Simulation summary

| compound | space group | case | theory | remark | result |
|---|---|---|---|---|---|
| elemental silicon | - | substitutional fluorine (FSi), +1 charge state, F displaced from the lattice site on relaxation, without phonon–carrier scattering | r2SCAN + T-matrix and Boltzmann transport | this method missed its lab check on dopants that give free carriers; rough, as an atom is too loosely held to be harmonic | defect density threshold for 10% suppression of κ_ph at room temperature 1e+18 cm^-3; defect density threshold for 50% suppression of κ_ph at room temperature 2.2e+19 cm^-3 |
| titanium trialuminide | I4/mmm, no. 139 | ruthenium dopant on an aluminum site (RuAl), most favorable crystallographically distinct site, rich conditions limited only by the pure elements or spontaneous vacancies, no other intermetallics or compounds included | r2SCAN | not checked against measurements | dissolution energy of Ru from bulk Ru (Ti-rich) -0.24 eV; dissolution energy of Ru from bulk Ru (Al-rich) 0.34 eV |
| bare W(110) surface versus an amorphous Si3N4 surface with 4.3 NH2 per nm² and 4.3 NH per nm² | - | initial uptake of MoCl5 after the inhibitor 2,2,6,6-tetramethyl-3,5-heptanedione (enol) (100 Pa; a layer with a one-molecule gap in each cell wherever it stays), 10 Pa precursor partial pressure | transition-state theory on rev-vdW-DF2//r2SCAN+rVV10 (no better than guessing on published processes) | this method missed its lab check on sticking probabilities; first steps on ideal surfaces, not a film's selectivity; one patch of a glass that a learned potential made; the limits are for a further step that takes 1 s or no time; the slab has a lower form; this approach missed its lab check on selectivity; uptake on Si3N4 may be too high; uptake on W(110) may be too high | lower limit of log10 of the uptake-rate ratio W(110)/Si3N4 at 550 °C 0.4; upper bound of log_10(r_W(110)/r_Si3N4), r = uptake rate, at 550 °C 1.4 |
| amorphous oxide with a metal composition of In:Ga:Zn = 5:1:6 | - | In atom (bonded to 5 O; 2.56 Å from the defect) at an O vacancy holding one H (charge +1; as H on metal; the missing O was bonded to 3 In; nearest metals In at 2.1 Å, In at 2.3 Å, In at 2.6 Å, In at 2.9 Å and In at 3.3 Å) | r2SCAN | such values missed their lab check, which had only other elements; a learned potential made the glass | ¹¹⁵In NMR quadrupolar coupling parameter C_Q -235 MHz; electric field gradient asymmetry parameter 0.41 |
| boron monophosphide | F-43m, no. 216 | 90° Lomer dislocation, Burgers vector 1/2⟨110⟩, line along ⟨110⟩, glide plane (001), core structure: 5/7 ring, dipole array with cores 15 Å apart | HSE06 on r2SCAN geometries | this method missed its lab check; the crystal between the cell's cores is strongly sheared | E_HOMO − E_VBM(bulk) over both dislocation cores, with bulk E_g = 1.96 eV 0.29 eV; LUMO energy above the bulk valence-band edge, both cores considered, with a bulk bandgap of 1.96 eV 1.24 eV |
| β-Si3N4(0001) with 6.0 NH2 and 6.0 NH per nm² | - | Hf atom (in F5H5HfN3W; bonded to 3 N and F, and to 3 N of the surface) of the adsorbed product of the step Hf-N-H* + WF6 → Hf-N-WF5* + HF (earlier: HfCl4 binds at N-H and loses Cl as HCl, then NH3 replaces the grafted group's Cl with NH2, releasing HCl (three times)), coverage 0.67 per nm² | PBEsol ΔSCF on r2SCAN+rVV10 geometries | its lab check passed, but had no case like this; its calibration, in a metal, may not carry over; the product may have lower forms; less sure for a transition metal in a compound | Hf 4f7/2 binding energy (referenced to the vacuum level of the adsorbate-free surface, calibrated to one measured line) 19.49 eV |
| gas-phase AlCl2(OH2) fragmenting into AlCl(OH2) and atomic chlorine | - | - | CCSD(T)//ωB97X-D3(BJ) | not checked against measurements | ΔE_diss(0 K) 3.50 eV |
| α-moly disilicide | I4/mmm, no. 139 | crystal structure from r2SCAN | HSE06 | - | ballistic-limit conductance per cross-sectional area, current crossing the (001) plane 0.0920 ×10¹⁵ S/m²; ballistic-limit conductance per cross-sectional area, current crossing the (100) plane 0.0913 ×10¹⁵ S/m²; ballistic-limit conductance per cross-sectional area, current crossing the (110) plane 0.0961 ×10¹⁵ S/m²; ballistic-limit conductance per cross-sectional area, current crossing the (101) plane 0.103 ×10¹⁵ S/m²; ballistic-limit conductance per cross-sectional area, current crossing the (111) plane 0.101 ×10¹⁵ S/m² |